Simulation summary

[Boltzmann equation in PET-OMat, on a structure that the potential relaxed and DFT didn't] NaGaH4 (Cmcm), temperature: 300: mean width of the phonons, as a share of their frequency, at 300 K by the Boltzmann equation in a learned potential = 17.60 %
[Boltzmann equation in PET-OMat, on a structure that the potential relaxed and DFT didn't] tetragonal Cr2CuO4 (I41/amd, No. 141), temperature: 300, grain: 20: mean width of the phonons, as a share of their frequency, at 300 K by the Boltzmann equation in a learned potential = 1.20 %, share of the lattice thermal conductivity that is tunnelling between modes at 300 K by the Boltzmann equation in a learned potential = 4.47 %, share of the heat-carrying phonons' scattering that is by four-phonon collisions at 300 K by the Boltzmann equation in a learned potential = 11.6 %, free path beyond which half of the heat is carried at 300 K by the Boltzmann equation in a learned potential = 38.3 nm